DFT results

Compound	System	Functional	Remark	Result
a-SiO$_{2}$ (4.1 OH/nm²)	reaction O-H* + Hf(NMe2)4 → O-Hf(NMe2)3* + HNMe2 (Hf(NMe2)4 = tetrakis(dimethylamido)hafnium) at a full inhibitor layer of 1,3-diisopropylimidazol-2-ylidene (bound by IiPr + H* → C9H17N2*; 0.7 per nm²), 1.45 nm² cell, gas at 10 Pa	transition-state theory on HSE06-D3(BJ)//r2SCAN+rVV10	not checked against measurements; from a constrained structure, not a true saddle; one patch of a glass that a learned potential made; the slab has a lower form; with estimated vibrations	common logarithm of the net per-site reaction rate in s⁻¹ at 150 °C, competition from other reactions ignored 4.1; common logarithm of the net per-site reaction rate in s⁻¹ at 250 °C, competition from other reactions ignored 4.1; common logarithm of the net per-site reaction rate in s⁻¹ at 350 °C, competition from other reactions ignored 3.4
a-Al$_{2}$O$_{3}$ (7.2 OH/nm²)	reaction [CH3O3S]* + MoO2Cl2 → Cl* + [CH3O3S]MoO2Cl at a full inhibitor layer of methanesulfonic acid (bound by MeSO3H + OH* → CH3SO3* + H2O; 3.6 per nm²), less one molecule per cell,, 1.11 nm² cell, gas at 10 Pa	transition-state theory on optB88-vdW//r2SCAN+rVV10	not checked against measurements; one patch of a glass that a learned potential made; the slab has a lower form; with estimated vibrations	common logarithm of the net per-site reaction rate in s⁻¹ at 250 °C, competition from other reactions ignored -4.8; common logarithm of the net per-site reaction rate in s⁻¹ at 400 °C, competition from other reactions ignored -3.8; common logarithm of the net per-site reaction rate in s⁻¹ at 550 °C, competition from other reactions ignored -3.2
amorphous Si3N4 with 4.3 NH2 and 4.3 NH per nm², carrying the product of Mo(PhEt)2 → Mo(PhEt)* + PhEt	reaction Mo(PhEt)* + H2 → Mo(H2)* + PhEt (with further changes of bonds, with the co-reactant's H-H bond parted), 1.16 nm² cell, gas at 10 Pa	transition-state theory on optB88-vdW//r2SCAN+rVV10	not checked against measurements; a lower path may exist; its edge-sharing tetrahedra may be unusually reactive; one patch of a glass that a learned potential made; other bonds change too; the precursor's own reaction is doubtful; the saddle covers only part of the step; the slab has a lower form	common logarithm of the net per-site reaction rate in s⁻¹ at 150 °C, competition from other reactions ignored -13.9; common logarithm of the net per-site reaction rate in s⁻¹ at 250 °C, competition from other reactions ignored -10.6; common logarithm of the net per-site reaction rate in s⁻¹ at 350 °C, competition from other reactions ignored -8.3; common logarithm of the net per-site reaction rate in s⁻¹ at 450 °C, competition from other reactions ignored -6.7
clean Ru(0001) surface	reaction Ru(tmm)(CO)3 → Ru(tmm)(CO)2* + CO* (Ru(tmm)(CO)3 = tricarbonyl(trimethylenemethane)ruthenium) at a full inhibitor layer of acetylacetone (enol) (bound by Hacac → C5H7O2* + ½ H2; 2.5 per nm²), less one molecule per cell,, 1.57 nm² cell, gas at 10 Pa	transition-state theory on r2SCAN+rVV10	not checked against measurements; from a constrained structure, not a true saddle; the top may be a constrained point on the way into the layer; with estimated vibrations	common logarithm of the net per-site reaction rate in s⁻¹ at 150 °C, competition from other reactions ignored 1.1; common logarithm of the net per-site reaction rate in s⁻¹ at 250 °C, competition from other reactions ignored 0.7; common logarithm of the net per-site reaction rate in s⁻¹ at 350 °C, competition from other reactions ignored 0.5